First-principles data

Calculations on CdZn5S4Se2 (P3m1) (pressurized to 1 GPa) with WC yield a volume of 20.8 Å³/atom.

With PET-OMAD-S (machine-learned potential), we obtain for Li2BaTiO4 (I-42m) a volume of 13.1 Å³/atom.

Calculations on LiSnBr3 (P21/m) with rev-vdW-DF2 yield a volume of 31.1 Å³/atom.

Calculations on SrCdBiF (P4/nmm) with DFT (r2SCAN) yield a volume of 24.6 Å³/atom.